## perovskite BiSrO₃
r2SCAN with HSE06 band edges results
p type limit above valence band: 0.21 eV
n type limit below conduction band: 0.54 eV

## MnCr2Se6 (C2/m), (20-1) surface, ending in 3 Se over MnCr2
r2SCAN+rVV10 results
cleavage energy: 30.8 meV/Å²
tensile surface stress averaged over directions: 0.7 N/m

## YIn3S6 (P21/m), Tb on Y's site
r2SCAN with HSE06 band edges results
remark: 4f levels left out
transition level above valence band (+2/0): 0.48 eV
transition level below conduction band (+2/0): 1.50 eV

## PtSnTe (P213), (100) surface, ending in SnTe over 2 Pt, from the bulk band edges
DFT-r2SCAN results
ionization energy: 4.80 eV

## LaY3O6 (Ia-3), (100) surface, ending in half a plane of O over half a plane of Y, Y, 2 O, half a plane of O and 2 O
DFT-r2SCAN results
surface energy: 1.65 J/m²

## HfZrO4 (Pc), Si on Hf's site next to a vacancy of Hf, an ordered alloy
DFT-HSE06 results
remark: Si_Hf–v_Hf(+1) can rearrange into a lower defect; the host may rearrange around Si_Hf–v_Hf(+1); a lower state of Si_Hf–v_Hf(+1) may be missing; v_Hf(0) can rearrange into a lower defect; the host may rearrange around v_Hf(0); v_Hf can rearrange into a lower defect
binding energy (positive if they attract) (Fermi level at the host's own trapped hole's level): 1.03 eV

## Sr₂H₃I (No. 164), (101̄0) slab, half a plane of HI termination above SrH
DFT-r2SCAN results
outer atoms move out from slab middle (H): -0.38 Å
outer atoms move out from slab middle (I): 0.10 Å

## Sn₄MnTe₅ (No. 79), (100) slab, SnTe termination above MnTe, from the bulk band edges
DFT-HSE06 results
ionization energy: 4.32 eV